{"formula": "amorphous HfO2 on an amorphous In2O3 substrate", "case": "In atom (bonded to 6 O at 2.09 to 2.21 Å; 3.2 Å from the defect's centre; 2.2 Å into the amorphous In2O3 from the interface) at an In vacancy with added 3 H (charge +2; 3.5 Å into the amorphous In2O3 from the interface) in a stack", "xc": "r2SCAN ΔSCF on HSE06 geometries", "remark": "atoms' shifts narrowly missed their lab check; one small model of the interface; includes a wider rearrangement of the stack", "In 3d BE shift vs. the same atom without the defect [eV]": 0.38}
{"formula": "amorphous InGaO_x (In/Ga = 3/1)", "case": "In atom (with a share of the trapped electrons; neighbours O at 2.07, 2.10, 2.11 and 2.54 Å; nearest metal Ga at 2.67 Å; 1.87 Å from the defect) at an O vacancy holding one H (charge -1; as H on metal; the missing O was bonded to 3 In and 1 Ga; nearest metals Ga at 1.7 Å, In at 1.9 Å, In at 2.4 Å, In at 2.5 Å and In at 3.6 Å)", "xc": "r2SCAN ΔSCF", "remark": "not checked against measurements; a learned potential made the glass; it may ionize in a larger cell; metals trap two of the electrons, and in HSE06 such forms are almost never as stable as charge +1; without the cell's charged background, about 0.2 eV higher per unit of positive charge", "core-electron binding energy shift ΔCEBE of In 3d from the In mean in the defect-free film [eV]": -0.42}
{"formula": "amorphous In-Ga-Zn-O (In:Ga:Zn = 3:1:2)", "case": "In atom (with a share of the trapped electrons; neighbours O at 2.12, 2.23, 2.33, 2.47 and 2.53 Å; nearest metal In at 3.02 Å; 4.18 Å from the defect) at interstitial H (charge -1; as a hydroxyl; nearest metals Zn at 2.4 Å, Zn at 2.5 Å, Ga at 2.9 Å, Ga at 3.2 Å and In at 3.3 Å)", "xc": "HSE06 ΔSCF on r2SCAN geometries", "remark": "not checked against measurements; a learned potential made the glass; it may ionize in a larger cell; metals trap two of the electrons, and in HSE06 such forms are almost never as stable as charge +1; includes a lasting rearrangement of the glass; without the cell's charged background, about 0.2 eV higher per unit of positive charge", "core-electron binding energy shift ΔCEBE of In 3d from the In mean in the defect-free film [eV]": -0.84}
{"formula": "amorphous In-Ga-Zn-O (In:Ga:Zn = 3:1:1)", "case": "In atom (with a share of the trapped electrons; neighbours O at 2.11, 2.16, 2.16 and 2.20 Å; nearest metal Zn at 2.58 Å; 2.67 Å from the defect) at interstitial H (charge -1; as a hydroxyl; nearest metals Ga at 2.5 Å, In at 2.6 Å, In at 2.7 Å, Zn at 2.8 Å and In at 2.8 Å)", "xc": "HSE06 ΔSCF on r2SCAN geometries", "remark": "not checked against measurements; a learned potential made the glass; it may ionize in a larger cell; metals trap two of the electrons, and in HSE06 such forms are almost never as stable as charge +1; without the cell's charged background, about 0.2 eV higher per unit of positive charge", "core-electron binding energy shift ΔCEBE of In 3d from the In mean in the defect-free film [eV]": -0.86}
{"formula": "amorphous In-Ga-Zn oxide (In:Ga:Zn = 5:1:3)", "case": "In atom (with a share of the trapped electrons; neighbours O at 2.16, 2.23, 2.24, 2.25 and 2.52 Å; nearest metal Zn at 2.75 Å; 2.0 Å from the defect) at an O vacancy (charge 0; the missing O was bonded to 3 In and 1 Zn; nearest metals Zn at 1.7 Å, In at 2.0 Å, In at 2.2 Å, In at 2.8 Å and Zn at 3.0 Å)", "xc": "r2SCAN ΔSCF", "remark": "not checked against measurements; a learned potential made the glass; it may ionize in a larger cell", "core-electron binding energy shift ΔCEBE of In 3d from the In mean in the defect-free film [eV]": -0.57}
{"formula": "amorphous InGaO_x (In/Ga = 1/2)", "case": "In atom (with a share of the trapped electrons; neighbours O at 2.17, 2.19, 2.20 and 2.25 Å; nearest metal In at 2.94 Å; 1.91 Å from the defect) at an O vacancy holding one H (charge -1; as H on metal; the missing O was bonded to 2 In and 1 Ga; nearest metals In at 1.9 Å, In at 1.9 Å, Ga at 1.9 Å, In at 3.3 Å and Ga at 3.5 Å)", "xc": "r2SCAN ΔSCF", "remark": "not checked against measurements; a learned potential made the glass; metals trap two of the electrons, and in HSE06 such forms are almost never as stable as charge +1; without the cell's charged background, about 0.2 eV higher per unit of positive charge", "core-electron binding energy shift ΔCEBE of In 3d from the In mean in the defect-free film [eV]": -0.29}
{"formula": "amorphous In-Zn oxide (In:Zn = 5:1)", "case": "In atom (neighbours O at 2.04, 2.11, 2.31 and 2.39 Å; H at 1.78 Å; nearest metal In at 3.23 Å; 1.78 Å from the defect) at an O vacancy holding one H (charge +1; as H on metal; the missing O was bonded to 3 In; nearest metals In at 2.1 Å, In at 2.3 Å, In at 2.4 Å, Zn at 3.1 Å and In at 3.8 Å)", "xc": "HSE06 ΔSCF on r2SCAN geometries", "remark": "not checked against measurements; a learned potential made the glass; without the cell's charged background, about 0.2 eV higher per unit of positive charge", "core-electron binding energy shift ΔCEBE of In 3d from the In mean in the defect-free film [eV]": 0.47}
{"formula": "monoclinic HfO2", "sg": "P21/c, #14", "case": "In_Hf–In_Hf, charge 0, atom: In with 6 O at 2.08 to 2.31 Å, part of the defect", "xc": "PBEsol ΔSCF on r2SCAN geometries", "remark": "such values missed their lab check, which had only other elements", "ΔE_B(In 3d) relative to In_Hf (q = -1) [eV]": 0.46}
{"formula": "amorphous In-Ga-Zn-O (In:Ga:Zn = 10:1:1)", "case": "In atom (neighbours O at 2.11, 2.14, 2.15, 2.25 and 2.31 Å; H at 1.87 Å; nearest metal In at 2.95 Å; 1.87 Å from the defect) at interstitial H (charge -1; as H on metal; nearest metals In at 1.9 Å, In at 2.2 Å, Ga at 2.9 Å, Zn at 2.9 Å and In at 3.1 Å)", "xc": "LAK ΔSCF on r2SCAN geometries", "remark": "not checked against measurements; a learned potential made the glass; usually not the lowest form at this charge; without the cell's charged background, about 0.2 eV higher per unit of positive charge", "core-electron binding energy shift ΔCEBE of In 3d from the In mean in the defect-free film [eV]": 0.01}
{"formula": "amorphous InZnO_x (In/Zn = 1/1)", "case": "In atom (with a share of the trapped electrons; neighbours O at 2.18, 2.23, 2.25 and 2.60 Å; nearest metal In at 3.07 Å; 1.58 Å from the defect) at an O vacancy with one H 2.2 Å away (charge -1; as H on metal; the missing O was bonded to 2 In and 1 Zn; the metals nearest to the vacant site are In at 1.6 Å, In at 1.8 Å, Zn at 2.3 Å, In at 3.2 Å and In at 3.3 Å)", "xc": "LAK ΔSCF on r2SCAN geometries", "remark": "not checked against measurements; a learned potential made the glass; the structure isn't a minimum in HSE06; it may ionize in a larger cell; metals trap two of the electrons, and in HSE06 such forms are almost never as stable as charge +1; without the cell's charged background, about 0.2 eV higher per unit of positive charge", "core-electron binding energy shift ΔCEBE of In 3d from the In mean in the defect-free film [eV]": -0.25}
{"formula": "amorphous In-Ga-Zn-O (In:Ga:Zn = 3:2:1)", "case": "In atom (neighbours O at 2.12, 2.12, 2.19, 2.22, 2.24 and 2.49 Å; nearest metal Ga at 3.13 Å), defect-free, quenched sample 3", "xc": "r2SCAN ΔSCF", "remark": "not checked against measurements; a learned potential made the glass", "core-electron binding energy shift ΔCEBE of In 3d from the In mean in the defect-free film [eV]": 0.25}
{"formula": "amorphous In-Zn oxide (In:Zn = 1:3)", "case": "metal with a share of the trapped electrons at an O vacancy (charge 0)", "xc": "HSE06 ΔSCF on r2SCAN geometries", "remark": "not checked against measurements; a learned potential made the glass; most sites may ionize in a larger cell; some sites include a lasting rearrangement of the glass", "In 3d core-level shift (CLS) averaged over 23 In sites and referenced to the mean In binding energy in the defect-free film [eV]": -0.43, "minimum In 3d core-level binding-energy shift over 23 In sites (relative to the In mean in the defect-free film) [eV]": -0.96, "In 3d core-level binding energy shift relative to the In average in the defect-free film (maximum over 23 sites where the atom is In) [eV]": 0.10, "site-to-site variation (1σ) in the In 3d core-level shift across the 23 sites where the atom in question is In [eV]": 0.27, "average In 3d binding energy shift of the 3 In atoms coordinated by 3 O, with respect to the In average in the defect-free film [eV]": -0.55, "average In 3d binding energy shift of the 15 In atoms coordinated by 4 O, with respect to the In average in the defect-free film [eV]": -0.42}
{"formula": "monoclinic Ga2O3", "case": "Be_Ga–In_Ga, charge -1, on the Ga site with 4 O at 1.84 to 1.87 Å and the Ga site with 6 O at 1.94 to 2.07 Å, atom: In with 6 O at 2.08 to 2.27 Å, part of the defect", "xc": "PBEsol ΔSCF on r2SCAN geometries", "remark": "such values missed their lab check, which had only other elements", "ΔE_B(In 3d) relative to In_Ga (q = 0) [eV]": -0.36}
{"formula": "amorphous In-Ga-Zn-O (In:Ga:Zn = 2:1:3)", "case": "In atom (with a share of the trapped electrons; neighbours O at 2.07, 2.21, 2.34 and 2.47 Å; nearest metal In at 2.72 Å; 2.84 Å from the defect) at interstitial H (charge -1; as a hydroxyl; nearest metals Ga at 2.3 Å, Zn at 2.6 Å, Ga at 2.6 Å, In at 2.8 Å and In at 2.8 Å)", "xc": "LAK ΔSCF on r2SCAN geometries", "remark": "not checked against measurements; a learned potential made the glass; metals trap two of the electrons, and in HSE06 such forms are almost never as stable as charge +1; includes a lasting rearrangement of the glass; without the cell's charged background, about 0.2 eV higher per unit of positive charge", "core-electron binding energy shift ΔCEBE of In 3d from the In mean in the defect-free film [eV]": -0.18}
{"formula": "amorphous In2O3", "case": "In atom (with a share of the trapped electrons; neighbours O at 2.15, 2.18, 2.19 and 2.32 Å; nearest metal In at 2.88 Å; 2.01 Å from the defect) at an O vacancy (charge 0; the missing O was bonded to 3 In; nearest metals In at 1.8 Å, In at 2.0 Å, In at 2.6 Å, In at 3.5 Å and In at 3.8 Å)", "xc": "HSE06 ΔSCF on r2SCAN geometries", "remark": "not checked against measurements; a learned potential made the glass; the structure isn't a minimum in HSE06", "core-electron binding energy shift ΔCEBE of In 3d from the In mean in the defect-free film [eV]": -0.14}
{"formula": "amorphous HfO2 on amorphous InGa3Zn2O8", "case": "In atom (bonded to 4 O at 2.05 to 2.07 Å; 3.0 Å from the defect's centre; 5.4 Å into the amorphous InGa3Zn2O8 from the other interface) at an O vacancy with added 2 H (charge +4; 6.2 Å into the amorphous InGa3Zn2O8 from the interface) in a stack", "xc": "PBEsol ΔSCF on HSE06 geometries", "remark": "atoms' shifts narrowly missed their lab check; one small model of the interface; includes a wider rearrangement of the stack; atoms move off their sites; the passivant doesn't stay bonded at the defect", "In 3d BE shift vs. the same atom without the defect [eV]": 0.71, "initial-state contribution to the In 3d core-level shift relative to the same atom without the defect [eV]": 0.75, "In 3d chemical shift due to final-state effects, relative to the same atom in the defect-free system [eV]": -0.04}